DFT results

- Si3Ge in the P-4m2 structure with 1.04% substitution of Si by Al (3.8×10²⁰ cm⁻³), ordered alloy, periodic array of neutral dopants, site beside 2 Si and 2 Ge, at the undoped r2SCAN lattice, site symmetry mm2, no spin-orbit coupling: r²SCAN (remark: not checked against measurements; another form is close in energy, and other methods may prefer it) energy of the conduction valley at 0.33 of the way from Γ to Z relative to the band edge (undoped host) 0.189 eV, change on doping in the energy of the conduction valley at 0.33 of the way from Γ to Z relative to the band edge 0.002 eV
- Si3Ge (P-4m2) with Te on 6.25% of the Ge sites (7.5×10²⁰ cm⁻³), ordered alloy, periodic array of neutral dopants, at the undoped r2SCAN lattice, no spin-orbit coupling: LAK on r²SCAN geometries (remark: not checked against measurements) energy of the conduction valley at 0.33 of the way from Γ to Z relative to the band edge (undoped host) 0.156 eV, change on doping in the energy of the conduction valley at 0.33 of the way from Γ to Z relative to the band edge 0.136 eV
- P-doped Si3Ge (P-4m2, 1.56% of Ge sites substituted, 1.9×10²⁰ cm⁻³), ordered-alloy model without spin-orbit coupling, periodic arrangement of neutral dopant atoms, undoped bulk r2SCAN cell dimensions: TASK on r²SCAN geometries (remark: not checked against measurements) energy of the conduction valley at 0.33 of the way from Γ to Z relative to the band edge (undoped host) 0.254 eV, change on doping in the energy of the conduction valley at 0.33 of the way from Γ to Z relative to the band edge 0.015 eV
- Si3Ge in the P-4m2 structure with 6.25% substitution of Ge by Al (7.5×10²⁰ cm⁻³), ordered-alloy model without spin-orbit coupling, periodic arrangement of neutral dopant atoms, undoped bulk r2SCAN cell dimensions: HSE06 on r²SCAN geometries (remark: not checked against measurements) energy of the conduction valley at 0.33 of the way from Γ to Z relative to the band edge (undoped host) 0.179 eV, change on doping in the energy of the conduction valley at 0.33 of the way from Γ to Z relative to the band edge -0.024 eV
- Si3Ge (P-4m2) with B on 2.08% of the Si sites (7.5×10²⁰ cm⁻³), ordered alloy, periodic array of neutral dopants, site beside 4 Si, at the undoped r2SCAN lattice, site symmetry -42m, no spin-orbit coupling: r²SCAN (remark: not checked against measurements; another form is close in energy, and other methods may prefer it) energy of the conduction valley at 0.33 of the way from Γ to Z relative to the band edge (undoped host) 0.189 eV, change on doping in the energy of the conduction valley at 0.33 of the way from Γ to Z relative to the band edge 0.035 eV
- Si3Ge in the P-4m2 structure with 2.08% substitution of Ge by In (2.5×10²⁰ cm⁻³), ordered-alloy model without spin-orbit coupling, periodic arrangement of neutral dopant atoms, undoped bulk r2SCAN cell dimensions: TASK on r²SCAN geometries (remark: not checked against measurements) energy of the conduction valley at 0.33 of the way from Γ to Z relative to the band edge (undoped host) 0.254 eV, change on doping in the energy of the conduction valley at 0.33 of the way from Γ to Z relative to the band edge -0.009 eV
- Si3Ge in the P-4m2 structure with 2.08% substitution of Si by In (7.5×10²⁰ cm⁻³), ordered alloy, periodic array of neutral dopants, site beside 2 Si and 2 Ge, at the undoped r2SCAN lattice, site symmetry mm2, no spin-orbit coupling: TASK on r²SCAN geometries (remark: not checked against measurements; another form is close in energy, and other methods may prefer it) energy of the conduction valley at 0.33 of the way from Γ to Z relative to the band edge (undoped host) 0.254 eV, change on doping in the energy of the conduction valley at 0.33 of the way from Γ to Z relative to the band edge 0.006 eV
- Si3Ge in the P-4m2 structure with 2.08% substitution of Ge by Te (2.5×10²⁰ cm⁻³), ordered-alloy model without spin-orbit coupling, periodic arrangement of neutral dopant atoms, undoped bulk r2SCAN cell dimensions: r²SCAN (remark: not checked against measurements) energy of the conduction valley at 0.33 of the way from Γ to Z relative to the band edge (undoped host) 0.189 eV, change on doping in the energy of the conduction valley at 0.33 of the way from Γ to Z relative to the band edge 0.081 eV
- Si3Ge in the P-4m2 structure with 2.08% substitution of Ge by Al (2.5×10²⁰ cm⁻³), ordered-alloy model without spin-orbit coupling, periodic arrangement of neutral dopant atoms, undoped bulk r2SCAN cell dimensions: r²SCAN (remark: not checked against measurements) energy of the conduction valley at 0.33 of the way from Γ to Z relative to the band edge (undoped host) 0.189 eV, change on doping in the energy of the conduction valley at 0.33 of the way from Γ to Z relative to the band edge -0.011 eV
- P-4m2 phase of Si3Ge in which boron substitutes for 12.5% of the germanium atoms (1.5×10²¹ dopants per cm³), ordered-alloy model without spin-orbit coupling, periodic arrangement of neutral dopant atoms, undoped bulk r2SCAN cell dimensions: r²SCAN (remark: not checked against measurements) energy of the conduction valley at 0.33 of the way from Γ to Z relative to the band edge (undoped host) 0.189 eV, change on doping in the energy of the conduction valley at 0.33 of the way from Γ to Z relative to the band edge -0.026 eV
- Si3Ge in the P-4m2 structure with 2.08% substitution of Si by Sb (7.5×10²⁰ cm⁻³), ordered alloy, periodic array of neutral dopants, site beside 2 Si and 2 Ge, at the undoped r2SCAN lattice, site symmetry mm2, no spin-orbit coupling: LAK on r²SCAN geometries (remark: not checked against measurements; another form is close in energy, and other methods may prefer it) energy of the conduction valley at 0.33 of the way from Γ to Z relative to the band edge (undoped host) 0.156 eV, change on doping in the energy of the conduction valley at 0.33 of the way from Γ to Z relative to the band edge -0.008 eV
- Si3Ge in the P-4m2 structure with 2.08% substitution of Si by C (7.5×10²⁰ cm⁻³), ordered alloy, periodic array of neutral dopants, site beside 4 Si, at the undoped r2SCAN lattice, site symmetry -42m, no spin-orbit coupling: r²SCAN (remark: not checked against measurements; another form is close in energy, and other methods may prefer it) energy of the conduction valley at 0.33 of the way from Γ to Z relative to the band edge (undoped host) 0.189 eV, change on doping in the energy of the conduction valley at 0.33 of the way from Γ to Z relative to the band edge 0.030 eV